Relaxed structures from a DFT study of a Ga dangling bond (backed by three As) near the interface of Al2O3 on In0.5Ga0.5As(110)

They can include metastable forms and reference structures, such as a clean host or a free molecule. Learned potentials proposed many of the starting structures, and made any amorphous part.

A reaction's end (Al60As54Ga30H6In24NO90, net moment 1 μB), relaxed in r2SCAN:
265
Lattice="11.849 0 0 0 12.4576 0 0.4713 -0.3127 30.4117" pbc="T T T"
As 1.661 4.135 0.096
As 1.619 8.238 0.155
As 7.344 8.272 0.163
As 1.632 12.447 0.285
As 7.809 4.156 0.424
Ga 3.095 6.206 0.453
Ga 9.061 1.91 0.635
Ga 8.879 6.468 0.656
Ga 8.919 10.036 0.72
Ga 2.777 2.107 0.815
Ga 2.735 10.303 0.767
As 7.718 12.288 0.779
H 8.53 12.309 2.058
In 0.225 4.136 2.31
In 0.273 8.225 2.41
In 6.05 8.22 2.449
In 6.113 4.176 2.485
As 10.438 6.204 2.536
In 0.166 12.363 2.468
As 10.49 2.038 2.601
As 4.456 2.125 2.591
As 4.429 6.172 2.551
As 10.446 10.247 2.618
As 4.397 10.265 2.567
In 5.838 12.403 2.668
As 1.694 4.123 4.535
Ga 9.01 2.023 4.618
As 7.668 4.109 4.6
Ga 3.125 6.158 4.628
Ga 9.043 6.186 4.614
As 1.741 8.22 4.59
As 7.642 8.242 4.557
Ga 9 10.317 4.632
As 1.732 12.401 4.592
As 7.61 12.405 4.63
Ga 3.063 2.059 4.659
Ga 3.068 10.308 4.652
In 0.123 4.096 6.636
In 0.12 8.242 6.648
In 0.134 -0.048 6.668
In 6.046 -0.045 6.728
As 4.448 2.032 6.718
As 10.376 2.017 6.682
In 6.071 4.094 6.693
As 4.467 6.16 6.694
As 10.374 6.169 6.7
In 6.065 8.233 6.658
As 4.471 10.317 6.676
As 10.381 10.331 6.676
As 1.71 4.101 8.739
Ga 3.084 6.169 8.739
As 1.715 8.246 8.733
As 7.664 8.243 8.743
Ga 3.087 10.318 8.718
Ga 9.016 10.33 8.735
As 1.732 -0.054 8.75
As 7.663 -0.048 8.777
Ga 3.084 2.036 8.794
Ga 9.033 2.023 8.77
As 7.655 4.083 8.788
Ga 9.014 6.161 8.781
As 4.486 10.318 10.744
In 6.05 -0.036 10.837
In 11.987 -0.044 10.831
In 11.994 4.085 10.849
As 4.47 6.151 10.785
In 6.059 8.225 10.816
In 11.958 8.239 10.813
As 10.379 10.333 10.788
As 4.452 2.028 10.88
As 10.382 2.026 10.851
In 6.082 4.089 10.895
As 10.377 6.152 10.864
Ga 3.121 6.159 12.836
Ga 3.108 10.286 12.767
Ga 8.953 10.332 12.799
As 1.76 -0.09 12.9
As 7.653 -0.006 12.904
As 1.766 4.087 12.92
As 1.743 8.223 12.855
As 7.643 8.229 12.912
Ga 3.115 2.008 12.983
Ga 9.034 2.059 12.953
As 7.634 4.116 13.027
Ga 9.036 6.173 12.963
In 11.856 -0.098 14.845
As 4.539 10.337 14.754
As 10.323 10.253 14.805
As 4.399 6.18 14.939
In 6.112 -0.027 15.022
As 10.438 2.045 15.019
In 12.059 4.084 15.023
As 10.482 6.182 15.019
In 6.044 8.198 14.996
In 12.044 8.329 14.966
As 4.444 2.041 15.136
In 6.041 4.115 15.159
Ga 2.686 6.51 16.675
Ga 3.092 10.465 16.692
Ga 8.956 10.063 16.833
As 7.995 -0.112 16.908
As 1.59 -0.024 16.939
Ga 2.777 2.108 17.019
As 7.958 3.754 17.017
Ga 9.051 5.947 17.021
As 7.577 7.975 17.162
As 1.522 8.6 17.182
As 1.538 4.357 17.281
Ga 9.775 1.866 17.475
H 5.413 10.654 17.576
H 4.608 12.02 17.828
N 4.561 11.015 18.005
H 7.148 -0.172 18.155
H 7.201 3.973 18.316
O 10.3 10.007 18.275
O 3.592 6.625 18.357
O 11.114 2.867 18.538
O 3.389 1.448 18.906
O 9.995 5.524 18.896
O 10.442 0.554 19.068
O 4.962 4.05 19.162
Al 11.426 4.509 19.203
Al 10.929 11.378 19.201
Al 2.072 0.147 19.323
Al 3.764 5.259 19.421
O 5.165 8.955 19.531
Al 3.849 7.812 19.633
Al 7.023 8.414 19.617
Al 9.717 9.104 19.713
O 8.014 9.869 19.653
O 0.728 11.183 19.742
O 8.752 7.653 19.878
Al 4.819 10.685 19.947
Al 11.218 1.86 20.047
Al 4.016 2.666 20.015
O 6.312 11.609 20.073
O 3.127 11.305 20.246
O 1.123 1.347 20.341
O 2.741 4.059 20.25
Al 8.988 6.017 20.269
O 5.948 2.277 20.391
Al 6.238 3.995 20.407
O 0.688 5.679 20.422
O 2.273 8.353 20.373
O 7.334 5.375 20.544
Al 1.85 10.11 20.539
O 4.477 6.457 20.576
O 11.266 8.537 20.653
Al 6.331 0.681 20.838
O 10.915 3.616 20.819
O 10.029 10.741 20.751
Al 8.066 11.171 20.781
Al 0.765 7.391 20.913
O 8.067 0.513 21.128
O 6.669 7.922 21.382
Al 1.648 4.587 21.534
Al 5.925 6.297 21.627
O 10.683 1.18 21.728
O 3.551 2.16 21.713
Al 1.873 1.77 21.862
O 5.445 4.465 21.942
O 9.793 5.931 21.903
Al 11.151 9.951 21.965
O 4.939 10.21 21.973
O 5.224 0.435 22.105
O 1.154 9.957 22.155
Al 9.02 1.389 22.263
Al 10.163 4.2 22.303
O 7.729 10.452 22.391
Al 6.364 9.27 22.486
O 8.719 3.118 22.642
O 1.132 3.183 22.575
O 2.609 5.428 22.736
O 0.544 7.055 22.714
O 1.416 0.479 23.01
Al 4.808 1.966 23.049
Al 10.604 7.146 23.02
Al 11.471 0.405 23.1
O 5.192 6.568 23.2
O 10.398 8.873 23.167
Al 4.732 11.558 23.168
O 11.008 11.229 23.298
Al 4.312 5.012 23.363
O 8.914 0.405 23.732
Al 1.946 9.654 23.71
O 11.106 4.374 23.769
O 2.864 8.165 23.817
O 6.427 1.94 23.925
Al 1.944 6.607 23.933
Al 7.918 11.349 23.949
Al 7.566 3.272 24.14
O 4.256 3.411 24.09
O 6.073 8.756 24.143
O 3.207 10.861 24.131
O 4.076 0.715 24.192
O 6.215 11.646 24.171
O 11.161 1.538 24.408
Al 0.444 2.98 24.354
Al 4.502 7.65 24.399
Al 2.341 0.563 24.533
O 10.118 6.72 24.647
Al 10.69 10.02 24.594
O 6.92 4.745 24.662
O 3.572 6.024 24.925
O 0.675 9.669 24.907
O 2.047 2.23 25.006
O 8.831 10.233 24.954
Al 5.938 0.598 25.295
Al 9.464 1.241 25.255
Al 11.218 5.334 25.299
O 8.797 2.89 25.37
O 0.889 6.395 25.409
Al 3.679 2.787 25.628
O 12.077 3.838 25.906
Al 6.533 8.532 25.857
O 7.684 0.423 25.97
O 7.501 7.029 26.049
Al 3.327 11.003 25.962
O 2.052 -0.228 26.066
O 4.804 8.185 26.12
Al 9.25 7.038 26.168
Al 6.838 5.322 26.286
O 4.927 11.483 26.317
O 5.005 1.797 26.366
O 10.75 10.322 26.363
Al 3.764 5.611 26.656
O 2.977 3.991 26.777
O 10.165 5.646 26.78
O 2.51 9.697 26.819
Al 0.637 9.948 26.763
Al 8.96 10.096 26.785
O 10.054 1.387 26.902
O 7.111 9.821 26.916
O 5.36 5.44 27.079
Al 8.962 3.048 27.165
Al 1.168 6.824 27.157
Al 1.311 3.669 27.313
O 9.43 8.373 27.298
O 2.887 6.963 27.445
O 7.717 4.319 27.487
Al 3.726 8.562 27.521
O 12.129 8.282 27.582
Al 7.905 0.335 27.736
Al 5.746 10.735 27.705
O 0.931 1.956 27.831
Al 1.752 0.301 27.852
O 0.717 5.286 27.971
O 0.481 11.443 27.962
O 9.057 11.454 27.988
Al 4.957 1.217 28.11
Al 11.072 1.841 28.244
O 6.269 -0.126 28.323
O 3.388 0.565 28.263
O 8.003 1.993 28.271
O 10.39 3.494 28.318
Al 10.831 5.204 28.365
O 4.715 9.59 28.49
Al 10.651 8.253 28.628
Al 10.708 11.472 28.789
Al 6.929 3.334 28.86
O 5.409 2.582 29.057
O 10.495 6.607 29.361
O 10.689 0.697 29.508
O 10.575 9.809 29.497
H 4.645 5.908 29.725

A reaction's end (Al60As54Ga30H6In24NO90, net moment 1 μB), relaxed in r2SCAN:
265
Lattice="11.849 0 0 0 12.4576 0 0.4713 -0.3127 30.4117" pbc="T T T"
As 1.697 4.177 0.076
As 1.651 8.271 0.129
As 1.685 0.047 0.249
As 7.355 8.268 0.16
As 7.819 4.147 0.426
Ga 3.128 6.244 0.436
Ga 9.068 1.902 0.645
Ga 8.887 6.46 0.654
Ga 8.934 10.019 0.729
Ga 2.789 10.341 0.685
Ga 2.857 2.168 0.762
As 7.736 12.282 0.781
H 8.554 12.297 2.057
In 0.262 4.17 2.286
In 0.302 8.259 2.385
In 6.067 8.258 2.444
In 0.208 12.4 2.427
In 6.138 4.215 2.486
As 4.453 6.21 2.539
As 10.468 6.234 2.514
As 4.421 10.309 2.52
As 10.527 2.07 2.583
As 4.494 2.163 2.564
As 10.482 10.283 2.6
In 5.867 -0.019 2.666
As 1.724 4.173 4.51
As 7.676 8.299 4.535
As 1.76 -0.005 4.559
As 7.65 0.001 4.617
Ga 3.092 2.11 4.614
Ga 9.045 2.078 4.599
As 7.711 4.167 4.58
Ga 3.152 6.209 4.612
Ga 9.08 6.245 4.59
As 1.772 8.272 4.565
Ga 3.097 10.362 4.604
Ga 9.038 10.371 4.617
In 0.164 0.018 6.639
In 0.154 4.168 6.609
In 0.158 8.314 6.629
In 6.101 8.305 6.635
As 4.508 10.388 6.621
In 6.087 0.022 6.713
As 4.489 2.099 6.655
As 10.411 2.087 6.659
In 6.107 4.165 6.662
As 4.504 6.231 6.671
As 10.412 6.244 6.669
As 10.415 10.397 6.661
As 1.76 0.032 8.716
Ga 3.119 2.117 8.711
Ga 9.063 2.109 8.742
As 1.752 4.188 8.697
As 7.701 4.179 8.745
Ga 3.123 6.257 8.714
As 1.757 8.333 8.709
As 7.699 8.328 8.719
Ga 3.119 10.409 8.652
Ga 9.057 10.408 8.727
As 7.703 0.031 8.764
Ga 9.063 6.258 8.751
As 4.518 10.415 10.663
In 0.174 0.041 10.814
In 6.078 0.056 10.819
As 4.493 2.127 10.765
As 10.442 2.133 10.8
In 0.194 4.199 10.808
In 6.108 4.195 10.83
As 4.497 6.26 10.768
As 10.435 6.271 10.826
In 0.186 8.346 10.816
In 6.097 8.331 10.793
As 10.425 10.415 10.78
Ga 3.17 10.423 12.694
Ga 3.169 2.096 12.85
Ga 3.144 6.27 12.822
Ga 9.024 10.439 12.813
As 1.784 0.015 12.884
As 7.727 0.099 12.852
Ga 9.074 2.162 12.866
As 1.803 4.184 12.88
As 7.706 4.246 12.922
Ga 9.075 6.325 12.909
As 1.788 8.357 12.894
As 7.666 8.355 12.897
As 4.719 10.562 14.589
In 11.953 0.008 14.926
As 4.51 2.107 14.929
As 10.488 2.14 14.907
As 4.41 6.264 14.932
As 10.334 10.408 14.874
In 6.05 4.187 14.976
In 12.05 4.209 14.95
As 10.491 6.323 14.979
In 6.027 8.315 14.965
In 12.056 8.47 15.024
In 6.381 0.201 15.081
Ga 3.132 10.696 16.392
Ga 2.653 6.582 16.666
As 1.764 0.208 16.945
Ga 2.983 2.39 16.915
As 7.902 3.941 16.911
Ga 8.928 10.329 16.911
Ga 9.039 6.102 16.974
As 7.557 8.138 17.142
As 1.73 8.805 17.138
Ga 9.576 1.941 17.215
As 1.391 4.508 17.238
H 5.519 11.404 17.223
As 7.828 0.09 17.355
N 4.674 11.097 17.704
H 7.095 4.098 18.178
H 4.947 10.249 18.199
O 3.604 6.518 18.323
O 10.296 9.978 18.3
O 10.861 2.804 18.422
H 4.465 11.858 18.356
O 9.941 5.536 18.866
O 10.415 0.458 19.088
Al 11.311 4.435 19.103
O 5.024 3.92 19.245
Al 10.926 11.325 19.253
Al 2.105 0.055 19.386
O 3.621 1.012 19.394
Al 3.814 5.146 19.389
Al 3.791 7.722 19.595
Al 7.012 8.393 19.633
O 5.073 8.949 19.595
Al 9.703 9.059 19.72
O 8.01 9.835 19.687
O 0.752 11.145 19.726
O 8.714 7.617 19.891
Al 11.135 1.793 19.969
Al 4.028 2.541 20.097
O 2.75 3.975 20.21
O 3.146 10.973 20.216
O 6.193 11.424 20.191
O 1.078 1.327 20.302
Al 8.961 5.976 20.27
O 0.648 5.572 20.44
O 2.212 8.175 20.375
Al 6.241 3.932 20.539
O 4.492 6.392 20.531
Al 1.761 9.922 20.465
Al 4.792 10.463 20.532
O 7.322 5.326 20.572
O 11.263 8.473 20.647
O 5.947 2.23 20.661
O 10.827 3.542 20.725
O 10.029 10.668 20.794
Al 8.04 11.109 20.831
Al 6.197 0.556 20.851
Al 0.711 7.263 20.935
O 7.956 0.42 21.172
O 6.647 7.9 21.408
Al 1.667 4.518 21.508
Al 5.886 6.273 21.645
O 10.622 1.135 21.717
Al 1.831 1.732 21.838
O 3.5 2.208 21.838
O 9.787 5.876 21.893
O 5.446 4.479 22.02
Al 11.138 9.878 21.998
O 5.077 0.295 22.141
O 1.138 9.873 22.14
Al 8.956 1.333 22.246
Al 10.161 4.13 22.261
O 4.935 10.05 22.256
O 1.058 3.142 22.535
O 7.731 10.385 22.457
O 8.689 3.073 22.628
Al 6.446 9.15 22.638
O 2.594 5.366 22.746
O 0.509 6.987 22.738
O 1.387 0.439 22.996
Al 10.572 7.076 23.045
Al 11.431 0.36 23.079
Al 4.78 1.913 23.073
O 5.127 6.582 23.201
O 10.376 8.808 23.196
O 11.001 11.174 23.317
Al 4.699 11.515 23.346
Al 4.299 4.982 23.406
O 8.904 0.369 23.741
Al 1.911 9.61 23.719
O 11.063 4.319 23.758
O 6.421 1.887 23.916
Al 1.919 6.553 23.937
O 2.834 8.127 23.864
Al 7.922 11.323 23.997
Al 7.555 3.239 24.133
O 4.281 3.38 24.142
O 3.142 10.846 24.181
O 6.226 11.627 24.236
O 4.065 0.69 24.283
Al 0.423 2.938 24.331
O 6.127 8.649 24.268
O 11.151 1.49 24.402
Al 2.3 0.517 24.538
Al 4.472 7.61 24.462
Al 10.675 9.974 24.622
O 6.906 4.705 24.679
O 10.068 6.652 24.663
O 3.554 5.978 24.95
O 0.651 9.619 24.927
O 2.028 2.197 24.986
O 8.823 10.198 24.992
Al 5.975 0.616 25.315
Al 9.477 1.216 25.252
Al 11.179 5.268 25.297
O 8.779 2.851 25.375
O 0.855 6.334 25.408
Al 3.672 2.719 25.641
O 12.047 3.78 25.895
O 7.692 0.395 25.993
Al 6.506 8.436 25.986
Al 3.269 10.983 26.028
O 1.99 -0.255 26.084
O 7.477 6.944 26.144
Al 9.225 6.971 26.198
O 4.764 8.134 26.192
Al 6.81 5.243 26.317
O 4.89 11.388 26.343
O 5.044 1.779 26.402
O 10.735 10.275 26.394
Al 3.735 5.551 26.68
O 2.957 3.927 26.785
O 10.142 5.58 26.794
Al 0.613 9.902 26.79
Al 8.946 10.044 26.817
O 10.047 1.354 26.907
O 2.472 9.66 26.87
O 7.097 9.76 26.986
O 5.329 5.369 27.103
Al 8.941 2.988 27.179
Al 1.135 6.766 27.151
Al 1.286 3.619 27.296
O 9.416 8.32 27.31
O 7.687 4.242 27.51
O 2.85 6.904 27.461
O 12.108 8.225 27.589
Al 3.673 8.516 27.588
Al 5.714 10.679 27.737
Al 7.893 0.28 27.758
Al 1.726 0.265 27.89
O 0.915 1.924 27.852
O 0.693 5.227 27.966
O 0.464 11.399 27.992
O 9.046 11.41 28.009
Al 4.959 1.168 28.126
O 3.385 0.522 28.208
O 6.254 -0.18 28.335
Al 11.058 1.801 28.255
O 7.994 1.932 28.302
O 10.366 3.445 28.338
Al 10.813 5.15 28.377
Al 10.637 8.208 28.637
O 4.678 9.549 28.553
Al 10.695 11.434 28.806
Al 6.918 3.27 28.896
O 5.398 2.507 29.123
O 10.491 6.562 29.367
O 10.684 0.661 29.521
O 10.572 9.766 29.503
H 4.687 5.951 29.717

A reaction's end (Al60As54Ga30H6In24NO90, net moment 1 μB), relaxed in r2SCAN:
265
Lattice="11.849 0 0 0 12.4576 0 0.4713 -0.3127 30.4117" pbc="T T T"
As 1.664 4.131 0.104
As 1.62 8.234 0.16
As 7.346 8.269 0.166
As 1.633 12.442 0.291
As 7.809 4.154 0.426
Ga 3.096 6.203 0.458
Ga 9.063 1.907 0.631
Ga 8.88 6.463 0.656
Ga 8.92 10.033 0.722
Ga 2.778 2.101 0.82
Ga 2.736 10.3 0.77
As 7.72 12.285 0.79
H 8.536 12.312 2.067
In 0.226 4.134 2.315
In 0.272 8.224 2.412
In 6.112 4.175 2.484
As 10.439 6.202 2.537
In 6.051 8.218 2.45
In 0.165 12.361 2.47
As 10.49 2.037 2.602
As 4.458 2.122 2.596
As 4.429 6.171 2.557
As 10.445 10.245 2.624
As 4.399 10.263 2.57
In 5.841 12.4 2.678
As 1.694 4.123 4.542
Ga 9.01 2.023 4.615
As 7.668 4.109 4.599
Ga 3.123 6.159 4.632
Ga 9.043 6.185 4.612
As 1.739 8.222 4.594
As 7.644 8.243 4.558
Ga 9 10.318 4.638
As 1.73 12.4 4.595
As 7.61 12.405 4.646
Ga 3.061 2.058 4.659
Ga 3.068 10.309 4.652
In 0.12 4.096 6.641
In 0.118 8.246 6.65
In 0.13 -0.046 6.667
In 6.05 -0.044 6.75
As 4.448 2.031 6.718
As 10.371 2.017 6.682
In 6.065 4.096 6.686
As 4.468 6.167 6.696
As 10.373 6.17 6.7
In 6.07 8.236 6.658
As 4.474 10.319 6.674
As 10.376 10.334 6.689
As 1.734 -0.048 8.747
As 1.717 4.109 8.74
Ga 3.086 6.178 8.739
As 7.665 8.245 8.747
As 1.712 8.252 8.736
Ga 3.087 10.324 8.707
Ga 9.011 10.336 8.749
As 7.652 -0.046 8.818
Ga 3.083 2.042 8.787
Ga 9.029 2.027 8.767
As 7.644 4.082 8.782
Ga 9.006 6.153 8.775
As 4.476 10.316 10.743
In 11.988 -0.03 10.823
As 10.395 2.043 10.83
As 4.465 6.158 10.793
In 6.057 8.227 10.816
In 11.918 8.228 10.787
As 10.377 10.348 10.8
In 6.027 -0.027 10.883
As 4.454 2.045 10.876
In 0.17 4.089 10.858
In 6.089 4.102 10.899
As 10.365 6.133 10.857
Ga 2.991 10.24 12.681
Ga 3.116 6.159 12.845
As 1.667 8.183 12.847
Ga 8.976 10.354 12.832
As 1.754 -0.084 12.9
As 7.664 0.014 12.94
Ga 9.062 2.081 12.936
As 1.788 4.071 12.943
As 7.661 8.247 12.898
Ga 3.153 1.992 12.989
As 7.634 4.125 13.033
Ga 9.042 6.177 12.965
H 5.135 11.412 14.613
As 4.346 10.108 14.718
In 11.85 -0.071 14.845
As 10.301 10.303 14.857
As 10.436 2.072 15.015
In 12.063 4.097 15.033
As 4.389 6.199 14.953
As 10.484 6.196 15.021
In 6.12 8.152 15.007
In 12.005 8.36 14.992
As 4.495 2.007 15.156
In 6.035 4.137 15.169
In 6.615 0.38 15.307
Ga 2.668 6.504 16.699
Ga 3.046 10.47 16.747
As 1.592 -0.005 16.938
Ga 8.937 10.267 16.908
Ga 2.822 2.1 17.043
As 7.965 3.803 17.01
Ga 9.051 5.998 17.025
As 7.615 8.068 17.169
As 1.493 8.587 17.205
As 1.537 4.331 17.295
Ga 9.733 1.797 17.444
As 7.914 0.01 17.469
H 5.413 10.604 17.561
H 4.658 11.995 17.802
N 4.569 10.993 17.982
H 7.18 4.008 18.293
O 10.318 10.004 18.296
O 3.583 6.618 18.372
O 11.022 2.853 18.525
O 3.402 1.441 18.91
O 9.998 5.529 18.893
O 10.506 0.527 19.081
O 4.966 4.048 19.163
Al 11.408 4.487 19.187
Al 10.952 11.355 19.24
Al 2.076 0.141 19.331
Al 3.767 5.251 19.433
O 5.167 8.942 19.536
Al 3.853 7.801 19.65
Al 7.028 8.405 19.63
Al 9.723 9.09 19.724
O 8.029 9.846 19.682
O 0.759 11.172 19.749
O 8.753 7.636 19.872
Al 4.825 10.671 19.939
Al 11.219 1.85 20.041
Al 4.026 2.659 20.023
O 6.31 11.57 20.101
O 3.146 11.3 20.246
O 1.132 1.354 20.336
O 2.747 4.049 20.256
Al 8.995 6.006 20.274
O 5.946 2.274 20.393
Al 6.242 3.99 20.409
O 0.697 5.677 20.42
O 2.28 8.349 20.384
O 7.341 5.365 20.55
O 4.486 6.446 20.584
Al 1.872 10.106 20.562
O 11.266 8.523 20.668
Al 6.337 0.67 20.802
O 10.94 3.611 20.813
O 10.045 10.731 20.771
Al 8.061 11.17 20.779
Al 0.77 7.382 20.919
O 8.069 0.508 21.131
O 6.674 7.913 21.392
Al 1.646 4.582 21.533
Al 5.934 6.287 21.637
O 10.687 1.181 21.733
O 3.558 2.148 21.715
Al 1.878 1.767 21.864
O 5.449 4.456 21.945
O 9.803 5.919 21.905
Al 11.155 9.939 21.982
O 4.932 10.192 21.993
O 5.249 0.433 22.099
O 1.16 9.949 22.168
Al 9.022 1.38 22.265
Al 10.179 4.188 22.301
O 7.735 10.445 22.396
Al 6.368 9.265 22.494
O 8.73 3.112 22.642
O 1.139 3.178 22.579
O 2.612 5.421 22.736
O 0.549 7.047 22.721
O 1.42 0.471 23.006
Al 4.824 1.959 23.043
Al 10.61 7.136 23.026
Al 11.474 0.398 23.103
O 5.196 6.557 23.207
O 10.405 8.862 23.185
Al 4.746 11.56 23.165
O 11.017 11.222 23.311
Al 4.311 5.002 23.364
O 8.922 0.398 23.736
Al 1.952 9.648 23.724
O 11.114 4.363 23.77
O 2.87 8.159 23.827
O 6.438 1.937 23.934
Al 1.949 6.598 23.938
Al 7.926 11.341 23.95
Al 7.58 3.267 24.142
O 4.264 3.402 24.09
O 3.204 10.866 24.138
O 4.088 0.708 24.184
O 6.082 8.744 24.15
O 6.224 11.64 24.177
O 11.169 1.528 24.414
Al 0.453 2.968 24.356
Al 4.508 7.642 24.405
Al 2.353 0.544 24.527
O 10.121 6.704 24.65
Al 10.696 10.014 24.607
O 6.936 4.741 24.663
O 3.573 6.015 24.928
O 0.68 9.66 24.919
O 2.055 2.215 25.004
O 8.838 10.231 24.963
Al 5.951 0.597 25.294
Al 9.473 1.234 25.258
Al 11.223 5.322 25.301
O 8.809 2.884 25.374
O 0.893 6.386 25.413
Al 3.684 2.775 25.625
O 12.084 3.827 25.908
Al 6.539 8.522 25.864
O 7.691 0.422 25.977
Al 3.333 10.996 25.969
O 2.061 -0.232 26.071
O 7.507 7.02 26.058
O 4.81 8.174 26.127
Al 9.256 7.027 26.173
Al 6.845 5.312 26.287
O 4.932 11.471 26.324
O 5.007 1.785 26.368
O 10.756 10.313 26.378
Al 3.769 5.6 26.657
O 2.982 3.979 26.777
O 10.172 5.636 26.785
O 2.516 9.689 26.825
Al 0.644 9.938 26.772
Al 8.964 10.087 26.794
O 10.06 1.379 26.908
O 7.116 9.81 26.924
O 5.365 5.426 27.079
Al 8.969 3.038 27.17
Al 1.173 6.814 27.161
Al 1.317 3.66 27.313
O 9.435 8.363 27.303
O 2.893 6.952 27.45
O 7.723 4.308 27.49
Al 3.733 8.552 27.526
O 12.136 8.272 27.59
Al 7.909 0.327 27.742
Al 5.751 10.725 27.712
Al 1.759 0.295 27.85
O 0.937 1.95 27.837
O 0.724 5.275 27.976
O 0.49 11.436 27.968
O 9.059 11.446 27.996
Al 4.961 1.206 28.112
Al 11.079 1.833 28.249
O 6.274 -0.135 28.33
O 3.392 0.554 28.274
O 8.011 1.985 28.278
O 10.396 3.486 28.325
Al 10.838 5.195 28.37
O 4.721 9.579 28.498
Al 10.656 8.245 28.632
Al 10.714 11.464 28.788
Al 6.932 3.326 28.86
O 5.413 2.573 29.058
O 10.499 6.598 29.366
O 10.695 0.687 29.511
O 10.579 9.801 29.502
H 4.647 5.905 29.732
